Crystal	Space group	Method	Bulk modulus B0 [GPa]
Mn₃ZnCuLiO₈	P2₁3, no. 198	r2SCAN+U	164